[r2SCAN+rVV10] C11b Cr2Al, Al-site Cd (Cd_Al), 1-in-9 replacement: substitution energy = 2.03 eV
[vdW-DF2] HfPd9Sn2 (P4/mmm), Al substituting for Sn, 1 in 4 (remark: doubtful: it includes the strain energy of another functional's geometry): substitution energy = -0.99 eV
[PET-MAD-S 1.6 (machine-learned potential)] PdAl3 (Pnma), Al-site Ge (Ge_Al) (9-fold site), 1-in-24 replacement: substitution energy = 0.68 eV
[optB88-vdW] PbCl2-type CaF2, Ca-site Sc (Sc_Ca), 1-in-8 replacement (remark: doubtful: it includes the strain energy of another functional's geometry): substitution energy = 2.54 eV
[LAK] tetragonal AgGaS2, Ag-site Ge (Ge_Ag), 1-in-8 replacement (remark: doubtful: it includes the strain energy of another functional's geometry): substitution energy = 2.63 eV
[optB88-vdW] wolframite-type ScTaO4, Sc-site Lu (Lu_Sc), 1-in-4 replacement (remark: doubtful: it includes the strain energy of another functional's geometry): substitution energy = -0.04 eV
[r2SCAN+D4] Al6C3N2 (R-3m), N-site H (H_N), 1-in-8 replacement (remark: doubtful: it includes the strain energy of another functional's geometry): substitution energy = 4.61 eV
[DFT (r2SCAN)] LaRhSi (P213), Sn substituting for Si, 1 in 8: substitution energy = 0.79 eV
[hybrid DFT (HSE06)] pyrite-type PtN2, Pt-site Au (Au_Pt), 1-in-8 replacement: substitution energy = 3.91 eV
[hybrid DFT (HSE06)] BaAl (R-3m), Al-site Ga (Ga_Al), 1-in-14 replacement: substitution energy = -0.42 eV
[DFT (r2SCAN)] Mg2ZnO3 (P4/mmm), Bi substituting for Zn, 1 in 8: substitution energy = 6.07 eV
[optB88-vdW] Sc4C2Bi (R-3m), Ge substituting for Bi, 1 in 4 (remark: doubtful: it includes the strain energy of another functional's geometry): substitution energy = -0.25 eV